Calculated properties

Formula; Space group; System; Theory; Remark; Result
monoclinic HfZrO4 (HZO); No. 7; Va_{Hf}–H_{i} complex, an ordered alloy; r2SCAN; "the host may rearrange around v_Hf–H_i(+1); v_Hf(0) can rearrange into a lower defect; the host may rearrange around v_Hf(0); v_Hf can rearrange into a lower defect"; Eb for Va_{Hf}× + H_{i}• → (Va_{Hf}-H_{i})• (isolated defects minus complex) 1.26 eV
triclinic Sb2F13; No. 2; (001) face, terminated by F over F; r²SCAN+rVV10; The work function lies outside the usual range, so it may be wrong; vacuum work function 11.01 eV